[r²SCAN on HSE06 geometries] alpha-Al2O3 (space group R-3c), C on O's site next to Mg on Al's site, charge -1, spin 1, about C1 symmetry, nucleus: Al with 5 O at 1.87 to 2.01 Å and 1 C at 1.90 Å, 1.9 Å from the atom with the most spin (remark: the isotropic part lacks core polarization): ²⁷Al Fermi contact coupling A_iso = -31.7 MHz, ²⁷Al anisotropic hyperfine constant b (A∥ = a + 2b) = 1.17 MHz